{"compound": "Pd2Ni2Zr2HfAs4", "space_group": "Pm, No. 6", "method": "DFT (r2SCAN)", "mean Bader basin volume (Hf) [Å³]": 13.8, "mean Bader basin volume (Zr) [Å³]": 13.8, "mean Bader basin volume (Ni) [Å³]": 13.3, "mean Bader basin volume (Pd) [Å³]": 18.0, "mean Bader basin volume (As) [Å³]": 20.9}
{"compound": "Mg3Pd2Al7 intermetallic", "space_group": "R-3m, No. 166", "method": "DFT (r2SCAN)", "mean Bader basin volume (Mg) [Å³]": 7.0, "mean Bader basin volume (Pd) [Å³]": 30.1, "mean Bader basin volume (Al) [Å³]": 18.4}
{"compound": "NiPdAu2Bi6", "space_group": "P21/c", "method": "r²SCAN+rVV10", "mean Bader basin volume (Ni) [Å³]": 14.9, "mean Bader basin volume (Pd) [Å³]": 19.8, "mean Bader basin volume (Au) [Å³]": 24.0, "mean Bader basin volume (Bi) [Å³]": 27.2}
{"compound": "C14H28Co3N6O20P4", "space_group": "P-1, No. 2", "method": "r²SCAN+rVV10", "mean Bader basin volume (N) [Å³]": 12.8, "mean Bader basin volume (H) [Å³]": 3.9, "mean Bader basin volume (Co) [Å³]": 9.3, "mean Bader basin volume (C) [Å³]": 8.8, "mean Bader basin volume (P) [Å³]": 3.4, "mean Bader basin volume (O) [Å³]": 15.8}
{"compound": "Y2NiGa12 intermetallic", "space_group": "P4/nbm, No. 125", "method": "DFT (r2SCAN)", "mean Bader basin volume (Y) [Å³]": 16.8, "mean Bader basin volume (Ni) [Å³]": 14.3, "mean Bader basin volume (Ga) [Å³]": 18.4}
{"compound": "Sr5As3O14", "space_group": "P6_3/m, No. 176", "method": "DFT (r2SCAN)", "mean Bader basin volume (Sr) [Å³]": 16.8, "mean Bader basin volume (As) [Å³]": 7.8, "mean Bader basin volume (O) [Å³]": 15.5}
{"compound": "SbO3H", "space_group": "Fdd2, No. 43", "method": "DFT (r2SCAN)", "mean Bader basin volume (Sb) [Å³]": 8.9, "mean Bader basin volume (O) [Å³]": 15.8, "mean Bader basin volume (H) [Å³]": 2.9}
{"compound": "CoEuSiN", "space_group": "P4/nmm, No. 129", "method": "DFT (r2SCAN)", "mean Bader basin volume (Eu) [Å³]": 16.9, "mean Bader basin volume (Co) [Å³]": 14.2, "mean Bader basin volume (Si) [Å³]": 10.4, "mean Bader basin volume (N) [Å³]": 15.8}